Calculated properties

MS1 gives NbV4Fe5 (space group P4/mmm) a density of states N(E) averaged over approximately E_F ± 0.2 eV of 0.825 states/eV per atom, a spin polarization near the Fermi level of 35.94 % and a largest atomic spin magnetic moment of 1.368 Bohr magnetons.
r²SCAN predicts that the MnCo5Zn2 (100) surface (space group I4/mmm) (6.0 Å film) has a density of states N(E) averaged over approximately E_F ± 0.2 eV of 0.687 states/eV per atom, a spin polarization near the Fermi level of -47.12 % and a largest atomic spin magnetic moment of 3.659 Bohr magnetons.
GGA-PBEsol predicts that the Sr4RhAg2 (110) surface (space group C2/m) (8.8 Å film) has a density of states N(E) averaged over approximately E_F ± 0.2 eV of 0.680 states/eV per atom.
r²SCAN predicts that the (10-11) surface of Pd3S2 (space group R32) (17.5 Å film) has a density of states N(E) averaged over approximately E_F ± 0.2 eV of 0.397 states/eV per atom.
HSE06 predicts that the CaZr4Zn5 (101) surface (space group P4/mmm) (13.2 Å film) has a density of states N(E) averaged over approximately E_F ± 0.2 eV of 0.518 states/eV per atom.
HSE06 gives the (100) surface of AuAsTe (space group P-1) (11.8 Å film) a density of states N(E) averaged over approximately E_F ± 0.2 eV of 0.274 states/eV per atom.
LDA predicts that Hf6GaBi2 (space group P-62m) has a density of states N(E) averaged over approximately E_F ± 0.2 eV of 0.352 states/eV per atom.
HSEsol predicts that the Hf3Zn2In (110) surface (space group P4/mmm) (8.5 Å film) has a density of states N(E) averaged over approximately E_F ± 0.2 eV of 0.692 states/eV per atom.
HSE06 gives K2NaZnF6 (space group Fm-3m) a density of states N(E) averaged over approximately E_F ± 0.2 eV of 0.784 states/eV per atom.
HSE06 gives the Ir3Pt (110) surface (space group P4/mmm) (9.6 Å film) a density of states N(E) averaged over approximately E_F ± 0.2 eV of 0.825 states/eV per atom.
LDA gives the (001) surface of ScPdIn2 (space group Cmcm) (14.5 Å film) a density of states N(E) averaged over approximately E_F ± 0.2 eV of 0.520 states/eV per atom.
BLYP predicts that the BaGa2Ge2 (10-11) surface (space group P-3m1) (13.4 Å film) has a density of states N(E) averaged over approximately E_F ± 0.2 eV of 0.135 states/eV per atom.
HSE06 predicts that Sc3HfCu2 (space group P4/mmm) has a density of states N(E) averaged over approximately E_F ± 0.2 eV of 0.663 states/eV per atom.
r2SCAN+rVV10 predicts that the (100) surface of AuSn (space group Pnma) (17.3 Å film) has a density of states N(E) averaged over approximately E_F ± 0.2 eV of 0.421 states/eV per atom.
r²SCAN gives the Y4Ga2N (001) surface (space group I4/mmm) (14.8 Å film) a density of states N(E) averaged over approximately E_F ± 0.2 eV of 0.496 states/eV per atom.
r2SCAN+SOC gives the (110) surface of Pd3AuZn4 (space group P4/mmm) (10.2 Å film) (remark: doubtful) a density of states N(E) averaged over approximately E_F ± 0.2 eV of 0.310 states/eV per atom.
r²SCAN predicts that the Ta6NbCo6 (10-11) surface (space group R-3m) (4.2 Å film) has a density of states N(E) averaged over approximately E_F ± 0.2 eV of 0.921 states/eV per atom, a spin polarization near the Fermi level of -13.05 % and a largest atomic spin magnetic moment of 1.362 Bohr magnetons.
HSE06 predicts that Zr2Pt2Ga (space group C2/c) has a density of states N(E) averaged over approximately E_F ± 0.2 eV of 0.639 states/eV per atom.
HSE12 predicts that MgZrAg (space group P4/nmm) has a density of states N(E) averaged over approximately E_F ± 0.2 eV of 0.246 states/eV per atom.
GGA-PBEsol gives Mo4GaGeC2 (space group P-6m2) a density of states N(E) averaged over approximately E_F ± 0.2 eV of 0.533 states/eV per atom, a polycrystalline shear modulus in the Voigt-Reuss-Hill approximation of 100.3 GPa, a modulus of elasticity (Hill average) of 260.9 GPa, an elastic constant C11 of 324.1 GPa, an elastic constant C12 of 130.8 GPa and an elastic constant C13 of 182.1 GPa.
r²SCAN gives ZrNbMn2 (space group Fm-3m) a density of states N(E) averaged over approximately E_F ± 0.2 eV of 0.628 states/eV per atom, an average v_F of 4.603 10⁵ m/s, a spin polarization near the Fermi level of -52.25 % and a largest atomic spin magnetic moment of 0.660 Bohr magnetons.
GGA-PBEsol gives the Pd2PtSn2 (100) surface (space group Cmc21) (4.3 Å film) a density of states N(E) averaged over approximately E_F ± 0.2 eV of 0.625 states/eV per atom.
GGA-PBEsol predicts that the V2MoAu (110) surface (space group P4/mmm) (11.0 Å film) has a density of states N(E) averaged over approximately E_F ± 0.2 eV of 1.096 states/eV per atom.
r2SCAN-L gives the Pd2ZnIn (110) surface (space group Fm-3m) (11.1 Å film) (remark: doubtful) a density of states N(E) averaged over approximately E_F ± 0.2 eV of 0.413 states/eV per atom.